Simulation summary

Formula, Symmetry, Method, Remark, Result
monoclinic CaHfP₂O₈, C2/m, r²SCAN, without LO-TO splitting, top zone-centre optical mode 1221 1/cm
monoclinic Cr₂V₂C₃, C2/m, r²SCAN, -, calculated bandgap 0.00 eV